DFT results

1. Al5P2AsSb2 (space group Imm2), at p = 1.5 GPa: DFT (PBEsol) electron band mass 0.24 mₑ
2. KRb3Li4Te4 (space group I4mm), -1.5% biaxial strain in the (001) plane, other dimensions held: r2SCAN meta-GGA electron band mass 0.26 mₑ
3. C6H4BCl3N2S (space group C2/m): r2SCAN+D3(BJ) (remark: doubtful) electron band mass 4.80 mₑ
4. C28H32CdO9 (space group C2), at p = 1.5 GPa: r2SCAN+D3(BJ) electron band mass 2.88 mₑ
5. Mg5ZnS4Te2 (space group P3m1): HSE06 hybrid DFT electron band mass 0.26 mₑ
6. MgSc2ZrO6 (space group R3): r2SCAN meta-GGA (remark: doubtful: two programs disagree under PBEsol) electron band mass 2.11 mₑ
7. SnBr2I2 (space group C2/c), at p = 2 GPa: rev-vdW-DF2 (remark: doubtful) electron band mass 1.18 mₑ
8. La3Au3AsP2H3 (space group R3): TASK (remark: doubtful) electron band mass 0.61 mₑ
9. Ba2MnP2O8 (space group C2/m), +1.6% biaxial strain parallel to (001), zero out-of-plane strain: HISS electron band mass 0.82 mₑ
10. YSc2In2N5 (space group C2/m): r2SCAN meta-GGA electron band mass 0.72 mₑ
11. Sr2LaO3F (space group P4/nmm): r2SCAN meta-GGA electron band mass 0.49 mₑ
12. Li2SnBr6 (space group P-31m): vdW-DF electron band mass 0.56 mₑ